DFT results

crystal	symmetry	case	functional	remark	optical anisotropy Δn	observed
CaTe2O5	P21/c	-	DFT (r2SCAN)	of the electrons alone, at long wavelengths	0.169	-
rhombohedral B4C	-	-	DFT (r2SCAN)	of the electrons alone, at long wavelengths	0.279	-
KDP-type NH6AsO4	-	-	DFT (r2SCAN)	of the electrons alone, at long wavelengths	0.0873	-
α-CuN3	-	single point on the r2SCAN geometry	r2SCAN with independent particles and G0W0's gap, at 589 nm	-	1.25	-
thenardite (Na2SO4)	Fddd	-	DFT (r2SCAN)	of the electrons alone, at long wavelengths	0.0146	size of the birefringence 0.015 (thenardite, single crystal, at 589 nm)